First-principles data

HSE06 run on Sr2LaRu3O9 (P-3m1) finished: E_f = -2.0 eV per atom
PET-OMat-S (machine-learned potential) run on Ca4Ni (Pm-3m, no. 221) finished: E_f = -0.1 eV per atom
BEEF-vdW run on CaCu2Ga3 (P6/mmm) finished: E_f = -0.3 eV per atom
r²SCAN+D3(BJ) run on PtSe8Ti3 (P-3m1, no. 164) finished: E_f = -1.1 eV per atom